ordered Hf0.8Zr0.2S1.6Te0.4 in C2/m, monoclinic, two-dimensional (2D) nanosheet, 2 layers by HSE06+D3 => ⟨dNN⟩ 2.566 angstrom, height difference Δz between the highest and lowest atoms 10.47 angstrom, avg. interlayer spacing 6.562 angstrom
Rh2CoSn in I4/mmm, (100) surface, 6.0 Å film by PBEsol => ⟨dNN⟩ 2.612 angstrom, z_max − z_min of the slab's atomic positions 4.448 angstrom, shortest interatomic distance 2.572 angstrom
Ni3Sb2As2 in P2_1/c, monoclinic, (010)-oriented surface, 12.7 Å film by r2SCAN => ⟨dNN⟩ 2.375 angstrom, z_max − z_min of the slab's atomic positions 11.54 angstrom, shortest interatomic distance 2.268 angstrom
orthorhombic GeS in Pnma, sheet, 2 layers by r²SCAN+rVV10 => ⟨dNN⟩ 2.416 angstrom, height difference Δz between the highest and lowest atoms 7.884 angstrom, avg. interlayer spacing 5.268 angstrom
Nb11Mo in Cmmm, (010) surface, 20.8 Å film by r2SCAN => ⟨dNN⟩ 2.796 angstrom, z_max − z_min of the slab's atomic positions 18.54 angstrom, shortest interatomic distance 2.722 angstrom
Y4Au3Zn in P4/mmm, tetragonal, (110)-oriented surface, 7.5 Å film by r2SCAN => ⟨dNN⟩ 3.008 angstrom, z_max − z_min of the slab's atomic positions 5.078 angstrom, shortest interatomic distance 2.918 angstrom
ordered GaP0.2Sb0.8 in Imm2, orthorhombic, (010)-oriented surface, 10.6 Å film by HSE06 => ⟨dNN⟩ 2.532 angstrom, z_max − z_min of the slab's atomic positions 8.870 angstrom, shortest interatomic distance 2.403 angstrom
ScGa2AlO6 in C2/c, (001) surface, 7.7 Å film by HSE06 => ⟨dNN⟩ 1.818 angstrom, z_max − z_min of the slab's atomic positions 6.818 angstrom, shortest interatomic distance 1.744 angstrom
Zr6B2CS3 in C2/m, (100) surface, 7.5 Å film by r2SCAN => ⟨dNN⟩ 2.391 angstrom, z_max − z_min of the slab's atomic positions 5.555 angstrom, shortest interatomic distance 2.244 angstrom
FeAl5 in Pmma, orthorhombic, (001)-oriented surface, 13.9 Å film by r2SCAN => ⟨dNN⟩ 2.490 angstrom, z_max − z_min of the slab's atomic positions 13.04 angstrom, shortest interatomic distance 2.414 angstrom
MgScNi, (001) thin film, about 8 Å thick (on the ordered crystal's own axes), with In for the outermost Mg by PBEsol => ⟨dNN⟩ 2.543 angstrom, height difference Δz between the highest and lowest atoms 5.690 angstrom, separation between a replacement atom and the closest atom in the rest of the thin film 2.669 angstrom
Ti2RuSi2, (100) thin film, about 9 Å thick (on the ordered crystal's own axes), with Ta for the outermost Ti by PBEsol => ⟨dNN⟩ 2.462 angstrom, height difference Δz between the highest and lowest atoms 8.177 angstrom, separation between a replacement atom and the closest atom in the rest of the thin film 2.593 angstrom
FeCo2Al3 in P4/mmm, tetragonal, (110)-oriented surface, 8.0 Å film by PBEsol => ⟨dNN⟩ 2.411 angstrom, z_max − z_min of the slab's atomic positions 6.393 angstrom, shortest interatomic distance 2.389 angstrom
Pd2Sn in P-62m, hexagonal, (10-10)-oriented surface, 19.2 Å film by r2SCAN => ⟨dNN⟩ 2.685 angstrom, z_max − z_min of the slab's atomic positions 17.31 angstrom, shortest interatomic distance 2.617 angstrom
LaRhNiAl2 in P4/nmm, tetragonal, (100)-oriented surface, 8.5 Å film by r2SCAN => ⟨dNN⟩ 2.541 angstrom, z_max − z_min of the slab's atomic positions 6.774 angstrom, shortest interatomic distance 2.354 angstrom
ordered Sn0.75Ge0.25S0.25Se1.75 in Cm, monoclinic, two-dimensional (2D) nanosheet, 1 layer by HSE06+D3 => ⟨dNN⟩ 2.599 angstrom, height difference Δz between the highest and lowest atoms 3.281 angstrom, lattice constant a 3.738 angstrom, unit cell dimension b 12.91 angstrom
ordered Cd0.5Zn0.5S in Pna2_1, orthorhombic, (110)-oriented surface, 10.3 Å film by HSE06 => ⟨dNN⟩ 2.344 angstrom, z_max − z_min of the slab's atomic positions 10.54 angstrom, shortest interatomic distance 2.245 angstrom
MnAg3S4 in I-42m, tetragonal, (100)-oriented surface, 11.2 Å film by r2SCAN => ⟨dNN⟩ 2.260 angstrom, z_max − z_min of the slab's atomic positions 11.63 angstrom, shortest interatomic distance 2.075 angstrom
La2YNi2B2N3 in I4/mmm, tetragonal, (100)-oriented surface, 5.5 Å film by r2SCAN => ⟨dNN⟩ 1.927 angstrom, z_max − z_min of the slab's atomic positions 3.716 angstrom, shortest interatomic distance 1.364 angstrom
NiZn13 in C2/m, monoclinic, (110)-oriented surface, 12.0 Å film by r2SCAN => ⟨dNN⟩ 2.534 angstrom, z_max − z_min of the slab's atomic positions 10.96 angstrom, shortest interatomic distance 2.497 angstrom
Ga4BNP4 in Cm, monoclinic, (010)-oriented surface, 3.6 Å film by HSE06 => ⟨dNN⟩ 1.969 angstrom, z_max − z_min of the slab's atomic positions 3.274 angstrom, shortest interatomic distance 1.423 angstrom
ZrAg2In in Fm-3m, cubic, (110)-oriented surface, 7.1 Å film by r2SCAN => ⟨dNN⟩ 2.896 angstrom, z_max − z_min of the slab's atomic positions 5.089 angstrom, shortest interatomic distance 2.815 angstrom
MgIn2As2, (10-10) thin film, about 10 Å thick (on the ordered crystal's own axes), with Al for the outermost In by PBEsol => ⟨dNN⟩ 2.590 angstrom, height difference Δz between the highest and lowest atoms 9.595 angstrom, separation between a replacement atom and the closest atom in the rest of the thin film 2.429 angstrom
AgAuCuSn, (010) film, about 9 Å thick (on the ordered crystal's own axes), with Ni for the outermost Ag by PBEsol => ⟨dNN⟩ 2.606 angstrom, height difference Δz between the highest and lowest atoms 7.040 angstrom, separation between a replacement atom and the closest atom in the rest of the thin film 2.498 angstrom
scheelite-type CaMoO4 in I41/a, (001) surface, 11.3 Å film by r2SCAN => ⟨dNN⟩ 1.879 angstrom, z_max − z_min of the slab's atomic positions 10.41 angstrom, shortest interatomic distance 1.752 angstrom
NbMo2 in P-3m1, trigonal, (10-10)-oriented surface, 3.9 Å film by r2SCAN => ⟨dNN⟩ 2.493 angstrom, z_max − z_min of the slab's atomic positions 2.429 angstrom, shortest interatomic distance 2.386 angstrom
BaGa5, (10-10) thin film, about 8 Å thick, with Au for the outermost Ga by PBEsol => ⟨dNN⟩ 2.651 angstrom, height difference Δz between the highest and lowest atoms 5.971 angstrom, separation between a replacement atom and the closest atom in the rest of the thin film 2.520 angstrom
KBaSb in F-43m, cubic, (110)-oriented surface, 8.6 Å film by HSE06 => ⟨dNN⟩ 3.479 angstrom, z_max − z_min of the slab's atomic positions 6.329 angstrom, shortest interatomic distance 3.409 angstrom
Sc3Se2S2 in C2/m, monoclinic, (001)-oriented surface, 6.4 Å film by r2SCAN => ⟨dNN⟩ 2.573 angstrom, z_max − z_min of the slab's atomic positions 4.855 angstrom, shortest interatomic distance 2.539 angstrom
InGaSe3 in Cc, monoclinic, (010)-oriented surface, 17.9 Å film by HSE06 => ⟨dNN⟩ 2.424 angstrom, z_max − z_min of the slab's atomic positions 16.74 angstrom, shortest interatomic distance 2.332 angstrom
BaGeAs, (11-20) thin film, about 9 Å thick, with Sb for the outermost As by PBEsol => ⟨dNN⟩ 2.856 angstrom, height difference Δz between the highest and lowest atoms 6.848 angstrom, separation between a replacement atom and the closest atom in the rest of the thin film 2.659 angstrom
PdCuGa, (100) thin film, about 8 Å thick, with Li for the outermost Cu by PBEsol => ⟨dNN⟩ 2.558 angstrom, height difference Δz between the highest and lowest atoms 7.032 angstrom, separation between a replacement atom and the closest atom in the rest of the thin film 2.681 angstrom